Q: What does r2SCAN meta-GGA give for RbPdRu2O8 (space group C2/m)?
A: The Rb 4p orbital occupancy per atom is 6.0, the band center ε_4p − E_VBM of occupied Rb states is -10.35 eV, the Pd 4d orbital occupancy per atom is 8.2, the band center ε_4d − E_VBM of occupied Pd states is -3.25 eV, the Ru 4d orbital occupancy per atom is 5.4 and the band center ε_4d − E_VBM of occupied Ru states is -6.06 eV.

Q: What does r2SCAN meta-GGA give for Ba3CdIrO6 (space group R-3c)?
A: The O 2p orbital occupancy per atom is 5.1 and the band center ε_2p − E_VBM of occupied O states is -3.38 eV.

Task: estimate the r2SCAN meta-GGA result for Mg3Al14O24 (space group Cm).
Answer: Al 3p orbital occupancy per atom 0.7, band center ε_3p − E_VBM of occupied Al states -4.11 eV, O 2p orbital occupancy per atom 5.2 and band center ε_2p − E_VBM of occupied O states -2.99 eV

Q: What does r2SCAN meta-GGA give for Mo2Ni6P3 (space group Pmmn)?
A: The Mo 4d orbital occupancy per atom is 5.5, the band center ε_4d − E_F of occupied Mo states is -3.11 eV, the Ni 3d orbital occupancy per atom is 8.8, the band center ε_3d − E_F of occupied Ni states is -2.30 eV, the P 3p orbital occupancy per atom is 3.7 and the band center ε_3p − E_F of occupied P states is -5.90 eV.

Q: What does r2SCAN meta-GGA give for Mn15Co4Ga (space group P4/mmm)?
A: The Ga 4p orbital occupancy per atom is 3.1 and the band center ε_4p − E_F of occupied Ga states is -3.60 eV.

Task: estimate the r2SCAN meta-GGA result for Sc5Ni2 (space group C2/c).
Answer: Sc 3d orbital occupancy per atom 1.9, band center ε_3d − E_F of occupied Sc states -1.38 eV, Ni 3d orbital occupancy per atom 8.8 and band center ε_3d − E_F of occupied Ni states -2.34 eV

Q: What does r2SCAN meta-GGA give for Hf4NiAs (space group I422)?
A: The As 4p orbital occupancy per atom is 3.7 and the band center ε_4p − E_F of occupied As states is -4.53 eV.

Q: What does r2SCAN meta-GGA give for Au6Sn2Sb (space group C2/m)?
A: The Au 5d orbital occupancy per atom is 9.7, the band center ε_5d − E_F of occupied Au states is -4.65 eV, the Sn 5s orbital occupancy per atom is 1.7, the band center ε_5s − E_F of occupied Sn states is -7.02 eV, the Sn 5p orbital occupancy per atom is 2.6 and the band center ε_5p − E_F of occupied Sn states is -3.99 eV.

Q: What does r2SCAN meta-GGA give for Sr3C3H2 (space group Cmcm)?
A: The C 2p orbital occupancy per atom is 3.6, the band center ε_2p − E_VBM of occupied C states is -3.42 eV, the H 1s orbital occupancy per atom is 1.6 and the band center ε_1s − E_VBM of occupied H states is -3.21 eV.

Task: estimate the r2SCAN+U result for CuZn(SO4)2 (space group P2_1/c).
Answer: Cu 3d orbital occupancy per atom 9.2, band center ε_3d − E_VBM of occupied Cu states -3.38 eV, Zn 3d orbital occupancy per atom 10, band center ε_3d − E_VBM of occupied Zn states -3.97 eV, S 3p orbital occupancy per atom 1.2 and band center ε_3p − E_VBM of occupied S states -6.48 eV

Q: What does r2SCAN meta-GGA give for Ca2Ag15In2 (space group R-3m)?
A: The Ag 4d orbital occupancy per atom is 9.9, the band center ε_4d − E_F of occupied Ag states is -4.85 eV, the In 5s orbital occupancy per atom is 1.5, the band center ε_5s − E_F of occupied In states is -5.39 eV, the In 5p orbital occupancy per atom is 2.5 and the band center ε_5p − E_F of occupied In states is -3.04 eV.

Q: What does r2SCAN meta-GGA give for CaCu5In2 (space group Immm)?
A: The Cu 3d orbital occupancy per atom is 9.8, the band center ε_3d − E_F of occupied Cu states is -3.07 eV, the In 5s orbital occupancy per atom is 1.5, the band center ε_5s − E_F of occupied In states is -5.45 eV, the In 5p orbital occupancy per atom is 2.5 and the band center ε_5p − E_F of occupied In states is -2.78 eV.

Task: estimate the r2SCAN+rVV10 result for C4H8ClN5 (space group P-1).
Answer: C 2p orbital occupancy per atom 2.3, band center ε_2p − E_VBM of occupied C states -5.59 eV, H 1s orbital occupancy per atom 0.6, band center ε_1s − E_VBM of occupied H states -6.34 eV, N 2p orbital occupancy per atom 3.9 and band center ε_2p − E_VBM of occupied N states -4.82 eV

Task: estimate the r2SCAN meta-GGA result for ZnIn4Sn (space group P2_1/c).
Answer: Zn 3d orbital occupancy per atom 10, band center ε_3d − E_F of occupied Zn states -7.76 eV, In 5s orbital occupancy per atom 1.3, band center ε_5s − E_F of occupied In states -4.88 eV, In 5p orbital occupancy per atom 1.9 and band center ε_5p − E_F of occupied In states -3.46 eV

Q: What does r2SCAN meta-GGA give for Nb2WAu (space group Cmmm)?
A: The Nb 4d orbital occupancy per atom is 4.3, the band center ε_4d − E_F of occupied Nb states is -2.23 eV, the W 5d orbital occupancy per atom is 4.8, the band center ε_5d − E_F of occupied W states is -2.54 eV, the Au 5d orbital occupancy per atom is 9.6 and the band center ε_5d − E_F of occupied Au states is -5.28 eV.

Task: estimate the r2SCAN meta-GGA result for Na2Mg2P3O9N (space group P2_13).
Answer: P 3p orbital occupancy per atom 1.1, band center ε_3p − E_VBM of occupied P states -4.96 eV, O 2p orbital occupancy per atom 5.2, band center ε_2p − E_VBM of occupied O states -2.44 eV, N 2p orbital occupancy per atom 4.4 and band center ε_2p − E_VBM of occupied N states -3.75 eV